three-reactant thermal ALD of molybdenum on the Mo(111) facet, with a MoOCl$_4$ dose, then an O$_2$ dose, then a H$_2$ dose, doses: 10 Pa for 2 s then 100 Pa for 10 s then 100 Pa for 10 s, with 5 s purges by a mean-field microkinetic model on RPBE//rev-vdW-DF2 (worse than guessing on published processes) (remark: this model missed its lab check; saturation is unsure, as dense layers rebuild the surface; etching, with solid Mo4O11 favoured; that may be false, as this functional puts deposition too far uphill) -> net number of Mo atoms deposited per unit area per cycle at 400 °C -4.5 atoms/nm²